Si (elemental silicon), pair made of a Bi substitutional and a C substitutional (Bi_Si–C_Si), charge -1, atom: Bi with 3 Si at 2.65 to 2.66 Å and 1 C at 2.81 Å, part of the defect; HSE06 ΔSCF on r2SCAN geometries (remark: such values missed their lab check, which had only other elements; one k-point can split like atoms by about 0.3 eV; the frozen core may make Bi's shifts too large); Bi 4f binding energy minus that of bismuth substituting for silicon in charge state +1 -1.32 eV